First-principles data

1. cubic ScZrCo2 [No. 225], partner: MgO(001), face: (1 0 0): r2SCAN+rVV10 work of adhesion Wad on MgO(001) (r2SCAN+rVV10) 2.24 J/m^2
2. Ti8Ga4N [P4/mmm], partner: MgO(001): r2SCAN+rVV10 work of adhesion Wad on MgO(001) (r2SCAN+rVV10) 2.44 J/m^2
3. cubic Ti2ReCo [No. 225], partner: MgO(001): r2SCAN+rVV10 work of adhesion Wad on MgO(001) (r2SCAN+rVV10) 2.42 J/m^2, Wad/W_coh with MgO(001) (r²SCAN+rVV10) 0.34
4. hexagonal Hf5Zr4 [No. 193], partner: MgO(001): r2SCAN+rVV10 work of adhesion Wad on MgO(001) (r2SCAN+rVV10) 1.04 J/m^2, Wad/W_coh with MgO(001) (r²SCAN+rVV10) 0.24
5. tetragonal W9Re [No. 123], partner: MgO(001): r2SCAN+rVV10 work of adhesion Wad on MgO(001) (r2SCAN+rVV10) 2.87 J/m^2
6. rhombohedral Sb4As3 [No. 166]: r2SCAN+rVV10 work of adhesion Wad on MgO(001) (r2SCAN+rVV10) 0.33 J/m^2
7. tetragonal YZr8Al3 [No. 123], partner: MgO(001): r2SCAN+rVV10 work of adhesion Wad on MgO(001) (r2SCAN+rVV10) 2.07 J/m^2
8. orthorhombic Ti6SnN3 [No. 36]: r2SCAN+rVV10 work of adhesion Wad on MgO(001) (r2SCAN+rVV10) 1.17 J/m^2